DFT results

| Compound | Symmetry | Functional | Result |
|---|---|---|---|
| Ag2NiF4 | Pbam | r2SCAN+U | pressure coefficient of the band gap dE_g/dP -6.9 meV/GPa; theoretical hydrostatic deformation potential of the gap (dE_g/dlnV) 0.45 eV; theoretical logarithmic volume derivative of the minimum direct bandgap -0.25 eV; d ln μ/d ln V of the magnetic moment μ -0.01; B 65.1 GPa |
| Cu2MoO4(SeO3) | P21/c | r2SCAN+rVV10 | m_dh* 8.3 mₑ; valence band effective density of states N_v at room temperature 6e+20 cm^-3; ΔE to next VB (same spin) 0.02 eV |
| trigonal IrSc₂Sr₃O₉ | P3̄m1, #164 | DFT-r2SCAN | ΔE to next VB (same spin) 0.09 eV |
| hexagonal Bi₂Tl | P6/mmm, #191 | r2SCAN+rVV10 | density of states at the Fermi energy 0.46 per eV per atom |
| tetragonal Cu₄Zr | I4/m, #87 | DFT-r2SCAN | free-carrier plasma energy without interband screening 4.05 eV; lowest unscreened intraband plasma energy over electric-field directions 3.68 eV; lowest volume plasmon energy E_p 14.35 eV; Q_LSP (−ε′/ε″) at 633 nm 0.08; percentage of solar radiation absorbed by an opaque slab 42 %; visible light transmittance of a 10 nm film 24 % |
| monoclinic LaSe₂H₂Cl | P2₁/m, #11 | r2SCAN with spin–orbit coupling | r2SCAN E_g w/ SOC 2.47 eV |
| rhombohedral ZnGdPO | R3̄m, #166 | DFT-r2SCAN | number of 5d electrons per gadolinium atom in filled states 1.5; centroid of the occupied Gd 5d PDOS (E_VBM = 0) -4.44 eV; number of 4f electrons per gadolinium atom in filled states 7.1; centroid of the occupied Gd 4f PDOS (E_VBM = 0) -4.91 eV; number of 3d electrons per zinc atom in filled states 10; centroid of the occupied Zn 3d PDOS (E_VBM = 0) -7.37 eV |
| trigonal Ta₂Ni₄O₉ | P3̄c1, #165 | r2SCAN+U | effective hole mass parallel to the ab plane 5.6 mₑ; hole effective mass along the c axis 14 mₑ |